ordered SnS0.5Se1.5 (Pmn21, no. 31), free-standing 2D crystal, 1 layer thick by r2SCAN+rVV10 (remark: doubtful) → electron affinity 5.2 eV
NiPdZr2Ge4 (Pm, no. 6) by SCAN+rVV10 → density of states within about 0.4 eV of the Fermi level 0.369 states/eV per atom
GaCd2AgSe4 (I-42m, no. 121) by r2SCAN+rVV10 → mean electron mass 0.09 m_e
Fe3Al (Immm) by HSE06 (remark: doubtful: it relaxed to a cell whose proportions differ from the given one's by over 8%) → volume 13 Å³/atom
WNb4Ge3 (I4/mcm, no. 140) by PBEsol → density of states within about 0.4 eV of the Fermi level 0.550 states/eV per atom, shear modulus (Hill average) 111.5 GPa, Young's modulus (Hill average) 283.9 GPa, elastic constant C11 391.6 GPa, elastic constant C12 141.1 GPa, elastic constant C13 112.3 GPa
ScPd5Zn4 (P4/mmm) by r2SCAN → energy of formation -0.7 eV/atom
β1-AlCu3 (Fm-3m, no. 225) by r2SCAN → density of states within about 0.4 eV of the Fermi level 0.263 states/eV per atom
AuPdSrSi2 (I-4m2, no. 119), (100) surface plane, 6.5 Å thick film by HISS (remark: doubtful: it includes the strain energy of another functional's geometry) → surface energy 1.0 J/m2
Zn2MgTe3 (C2221, no. 20) by PBEsol → energy of formation -0.5 eV/atom
RaCd2P2 (I4/mmm), (101) surface, 12.2 Å film by PBEsol → surface energy 0.7 J/m2
Mo4C3Si (Pmm2, no. 25), In substituting for Si, 1 out of 4 by MS-PBEl (remark: doubtful: it includes the strain energy of another functional's geometry) → substitution energy 4.3 eV
SnPb3Se3Te (P4mm, no. 99), (110) surface plane, 12.6 Å thick film by HISS (remark: doubtful: it includes the strain energy of another functional's geometry) → surface energy 0.1 J/m2
Ni3Ta (P63/mmc, no. 194) by r2SCAN → lattice constant a 5.088 Å, lattice constant c 4.274 Å
Pd4As (P-421c), (001) surface, 11.3 Å film by HSE06 → work function 4.8 eV
Cu2C3S3 (P-1, no. 2) by HSE06 → density of states within about 0.4 eV of the Fermi level 0.112 states/eV per atom
MnNaRb2F6 (I4/mmm, no. 139), (100) surface plane, 11.7 Å thick film by LDA+U (remark: doubtful: it includes the strain energy of another functional's geometry) → surface energy 0.5 J/m2
TlSe-type InKS2 (I4/mcm, no. 140), neutral K interstitial, simulation box of 32 atoms by HSE06 → calculated widest gap near the Fermi level 3.041 eV, calculated gap between filled and empty levels 0.000 eV
MgY3Rh8 (Cm), neutral Rh-on-Y antisite (next to 3 Mg, 12 Rh and 1 Y), 36-atom cell by r2SCAN → density of states within about 0.4 eV of the Fermi level 0.830 states/eV per atom
AlCr3Zn2Se8 (R-3m, no. 166), neutral Se vacancy (next to 1 Al, 2 Cr and 1 Zn), simulation box of 28 atoms by r2SCAN → mean outward shift of the defect site's first shell of neighbours 0.324 Å, largest shift of a host atom 0.801 Å
In3NP2 (P3m1, no. 156), neutral In vacancy (next to 1 N), +0.8% biaxial strain in the (0001) plane (cubic {111}), 24-atom supercell, referenced to the pure elements by LDA (remark: doubtful: it includes the strain energy of another functional's geometry) → defect formation energy 4.0 eV
SnInBr3 (R-3, no. 148), (0001) surface plane, 14.2 Å thick film by r2SCAN → electron affinity 2.7 eV
Sn3Bi12S19Cl2 (Cm), middle pair by MS0 (remark: doubtful: it includes the strain energy of another functional's geometry) → interaction energy of the pair (negative for attraction) 0.561 eV
SnCa2O4 (Pbam, no. 55), Si substituting for Sn, 1 out of 4 by HSE06 → calculated widest gap near the Fermi level 4.484 eV, calculated gap between filled and empty levels 4.484 eV; vs experiment: undoped SnCa2O4 (Pbam): band gap 5.05 eV
Bi2AuPd3Sb6 (R-3, no. 148), (0001) surface plane, 3.7 Å thick film by HSE06 → work function 4.2 eV